{"compound": "Ge4Si4Ti3V", "space_group": "C2, no. 5", "system": "neutral hydrogen interstitial (H_i), 36-atom cell, from the pure elements", "method": "MACE-MPA-0 (machine-learned potential)", "formation energy [eV]": 0.4}
{"compound": "Pt3S5Te", "system": "neutral platinum monovacancy (V_Pt) (next to 5 S and 1 Te) in a sheet, 27-atom cell, from the pure elements", "method": "DFT (PBEsol)", "formation energy [eV]": 2.2}
{"compound": "RhCu2Al4", "space_group": "Cmmm", "system": "neutral Al vacancy (12-fold site), 42-atom cell, from the pure elements", "method": "vdW-DF", "remark": "doubtful: it includes the strain energy of another functional's geometry", "formation energy [eV]": 1.3}
{"compound": "TlZnCl3", "space_group": "C2/m", "system": "neutral Cl vacancy (1-fold site), 30-atom cell, from the pure elements", "method": "r2SCAN meta-GGA", "remark": "doubtful: it includes the strain energy of another functional's geometry", "formation energy [eV]": 3.7}